Simulation summary

Compound & Symmetry & System & Method & Remark & Result \\
\hline
S3 Y2(010) surface & Pnma, #62 & 5.7 Å thick & r2SCAN meta-GGA & - & ionization potential 5.9 eV \\
Cr1 O6 Pd2 & C2/m, #12 & two-dimensional structure, thickness 1 layer & HSE06 hybrid DFT & - & net magnetization 0.2 μB per atom \\
RhAl6Ge2 & P-62m & (10-10) surface, 11.6 Å film & DFT (PBEsol) & - & E_surf 0.9 J/m² \\
Cr2 Pt4 Rh3(001) surface & C2/m, #12 & 22.9 Å thick & r2SCAN meta-GGA & not the ground state; doubtful & mean density of states in a window of roughly ±0.2 eV centred on EF 1.069 states/eV per atom; spin polarisation of the electronic states near the Fermi level 34.97 %; largest atomic spin magnetic moment 3.216 μB \\
Ti3TaRu3Co & P4mm & neutral Ru-on-Co antisite, 32-atom cell, from the pure elements & r2SCAN meta-GGA & - & E_f -0.6 eV \\
Ag1 Pd5 Y2 & I4/mmm, #139 & substitutional Mg on the Ag site (MgAg), site fraction 1/4 & DFT (PBEsol) & doubtful & substitution energy E_sub -0.1 eV \\
Sc2In3GaN6 & P3m1 & - & HSE06 hybrid DFT & - & cell parameter a 3.217 Å; c lattice constant 15.55 Å \\
Ag3 Al2 Sr1 & P6/mmm, #191 & substitutional In on the Ag site (InAg), site fraction 1/18 & DFT (PBEsol) & - & substitution energy E_sub 0.1 eV \\
Cd1 Hg3 Te5 Zn1 & Cm, #8 & - & r2SCAN meta-GGA & - & calculated electronic gap between occupied and empty levels 0.000 eV \\
NbMo3 & Immm & - & PET-OMAD-S (machine-learned potential) & - & arithmetic mean of the Voigt and Reuss shear moduli 81.84 GPa; E_Hill 219.9 GPa; VRH Poisson's ratio 0.343; longitudinal wave speed cL in a polycrystal 5.852 km s⁻¹; transverse sound velocity vt of the polycrystalline aggregate 2.859 km s⁻¹; ΘD (elastic) 381.1 K \\
As2 Ba8 N4 P1 Sb1 Zn4 & Cm, #8 & - & r2SCAN meta-GGA & - & formation energy -0.9 eV atom⁻¹ \\
Cr1 F6 Sr1(11-20) surface & R-3m, #166 & 3.6 Å thick & r2SCAN meta-GGA & - & largest atomic spin magnetic moment 1.944 μB \\
Pt3 Sn1(0001) surface & P63/mmc, #194 & 6.9 Å thick & HSE12s & doubtful: it includes the strain energy of another functional's geometry & E_surf 1.3 J/m² \\
Al1 Ga3 N4 & R3m, #160 & substitutional C on the N site (CN) (site 4 of 4), site fraction 1/16 & vdW-DF-cx & doubtful: it includes the strain energy of another functional's geometry & substitution energy E_sub 4.5 eV \\
Ge1 N1 O2 & Pm, #6 & - & HISS & - & calculated largest gap near EF 6.061 eV; calculated electronic gap between occupied and empty levels 6.061 eV \\
La3Mn2Sb3O14 & R-3m & Bi substituting for Sb, 1 in 6 & AM05 & - & total magnetic moment per cell 18 μB; largest atomic spin magnetic moment 4.417 μB \\
hexagonal InGaO3 & - & substitutional Ni on the Ga site (NiGa), site fraction 1/8 & DFT-LDA & - & calculated electronic gap between occupied and empty levels 0.000 eV \\
Cd2Zn6S5Te3 & P3m1 & - & HSE06 hybrid DFT & - & calculated largest gap near EF 0.599 eV; calculated electronic gap between occupied and empty levels 0.599 eV \\
Co2 Sc7 Se2(010) surface & Imm2, #44 & 20.7 Å thick & DFT (PBEsol) & - & mean density of states in a window of roughly ±0.2 eV centred on EF 0.925 states/eV per atom \\
Cu2 Mo1 Pd5 & Fmmm, #69 & - & DFT (PBEsol) & doubtful: it relaxed to a cell whose proportions differ from the given one's by over 8% & mean atomic volume 14 A^3/atom \\
Au3 V1(110) surface & P4/nmm, #129 & 6.6 Å thick & DFT (PBEsol) & - & work function Φ 5.1 eV \\
Co1 In2 Zr6 & P-62m, #189 & substitutional Sc on the Zr site (ScZr) (13-fold site), site fraction 1/18 & DFT (PBEsol) & - & mean density of states in a window of roughly ±0.4 eV centred on EF 1.105 states/eV per atom \\
Au1 Fe2 Pd3(110) surface & P4/mmm, #123 & 7.7 Å thick & PET-OMat-S (machine-learned potential) & - & E_surf 1.5 J/m² \\
Al1 Ir2 Mo1 & P4/mmm, #123 & - & WC & - & mean density of states in a window of roughly ±0.2 eV centred on EF 0.313 states/eV per atom; average Fermi velocity 6.633 10⁵ m/s \\